Formula & Space group & Theory & Remark & Result \\
\hline
Na$_{2}$H$_{4}$Te$_{2}$O$_{7}$ & P-1 & r2SCAN meta-GGA & - & single-crystal elastic constant C24 1.6 GPa; single-crystal elastic constant C25 4.8 GPa; single-crystal elastic constant C26 -0.6 GPa; single-crystal elastic constant C34 -5.2 GPa; single-crystal elastic constant C35 7.1 GPa; single-crystal elastic constant C36 -1.6 GPa \\
Ta$_{2}$WRh intermetallic & P4/mmm & r2SCAN meta-GGA & - & single-crystal elastic constant C11 374 GPa; single-crystal elastic constant C12 220 GPa; single-crystal elastic constant C13 177 GPa; single-crystal elastic constant C33 400 GPa; single-crystal elastic constant C44 80.2 GPa; single-crystal elastic constant C66 75.4 GPa \\
MnPtIrO6 & P-31c & r2SCAN+U & - & single-crystal elastic constant C11 248 GPa; single-crystal elastic constant C12 93.2 GPa; single-crystal elastic constant C13 62.2 GPa; single-crystal elastic constant C33 114 GPa; single-crystal elastic constant C44 53.5 GPa; single-crystal elastic constant C15 -25.9 GPa \\
Sc$_{4}$CSeS$_{2}$ & P2/m & r2SCAN meta-GGA & - & single-crystal elastic constant C44 87.7 GPa; single-crystal elastic constant C55 71.2 GPa; single-crystal elastic constant C66 81.2 GPa; single-crystal elastic constant C15 -5.7 GPa; single-crystal elastic constant C25 16.4 GPa; single-crystal elastic constant C35 0.4 GPa \\
SrAu$_{2}$In$_{6}$ intermetallic & P4/mmm & r2SCAN meta-GGA & elastically unstable & single-crystal elastic constant C11 64.7 GPa; single-crystal elastic constant C12 50.6 GPa; single-crystal elastic constant C13 41.3 GPa; single-crystal elastic constant C33 75.3 GPa; single-crystal elastic constant C44 -25.9 GPa; single-crystal elastic constant C66 11.4 GPa \\
BaXe$_{5}$F$_{22}$As$_{2}$ & Fmmm & r2SCAN meta-GGA & - & single-crystal elastic constant C11 19.5 GPa; single-crystal elastic constant C12 15.3 GPa; single-crystal elastic constant C13 13.9 GPa; single-crystal elastic constant C22 27.8 GPa; single-crystal elastic constant C23 12.4 GPa; single-crystal elastic constant C33 36.6 GPa \\
W$_{3}$Mo$_{4}$ intermetallic & I4/mmm & r2SCAN meta-GGA & - & single-crystal elastic constant C11 519 GPa; single-crystal elastic constant C12 181 GPa; single-crystal elastic constant C13 178 GPa; single-crystal elastic constant C33 521 GPa; single-crystal elastic constant C44 125 GPa; single-crystal elastic constant C66 125 GPa \\
scandium tantalum nitride Sc$_{3}$TaN$_{4}$ & Cmmm & r2SCAN meta-GGA & - & single-crystal elastic constant C11 485 GPa; single-crystal elastic constant C12 118 GPa; single-crystal elastic constant C13 140 GPa; single-crystal elastic constant C22 520 GPa; single-crystal elastic constant C23 109 GPa; single-crystal elastic constant C33 490 GPa \\
strontium calcium tin nitride Sr$_{5}$Ca$_{2}$Sn$_{3}$N$_{2}$ & Cmmm & r2SCAN meta-GGA & - & single-crystal elastic constant C11 93.1 GPa; single-crystal elastic constant C12 23.9 GPa; single-crystal elastic constant C13 23.7 GPa; single-crystal elastic constant C22 69.1 GPa; single-crystal elastic constant C23 19.1 GPa; single-crystal elastic constant C33 96.2 GPa \\
Y$_{3}$Pd$_{12}$Ag intermetallic & P4/mmm & r2SCAN meta-GGA & - & single-crystal elastic constant C11 177 GPa; single-crystal elastic constant C12 123 GPa; single-crystal elastic constant C13 121 GPa; single-crystal elastic constant C33 183 GPa; single-crystal elastic constant C44 71.5 GPa; single-crystal elastic constant C66 66.9 GPa \\
C$_{6}$H$_{13}$NO$_{3}$ & P-1 & r2SCAN+rVV10 & - & single-crystal elastic constant C45 2.6 GPa; single-crystal elastic constant C46 -0.3 GPa; single-crystal elastic constant C56 -3.7 GPa \\
ZnGeAsP & Cc & r2SCAN meta-GGA & - & single-crystal elastic constant C11 150 GPa; single-crystal elastic constant C12 25.6 GPa; single-crystal elastic constant C13 54.7 GPa; single-crystal elastic constant C22 150 GPa; single-crystal elastic constant C23 54.7 GPa; single-crystal elastic constant C33 122 GPa \\